DFT results

DFT (r2SCAN) gives Mn₄InC₂As [P6̄m2] an interband ε2 (0.5 eV) of 32, an interband ε2 (0.75 eV) of 40, an interband ε2 (1 eV) of 29, an interband ε2 (1.25 eV) of 38, an interband ε2 (1.5 eV) of 34 and an interband ε2 (2 eV) of 30.
DFT (r2SCAN) gives CaMg₆Zn₂ [P4/mmm] an interband ε2 (3 eV) of 3.4 and an interband ε2 (5 eV) of 1.5.
DFT (r2SCAN) predicts that CoPd₂S₄ [Imma] has an interband ε2 (3 eV) of 13 and an interband ε2 (5 eV) of 3.5.
DFT (r2SCAN) gives Ca₂Zn₄AlGe₃ [P4̄m2] an interband ε2 (0.5 eV) of 14, an interband ε2 (0.75 eV) of 15, an interband ε2 (1 eV) of 14, an interband ε2 (1.25 eV) of 15, an interband ε2 (1.5 eV) of 12 and an interband ε2 (2 eV) of 22.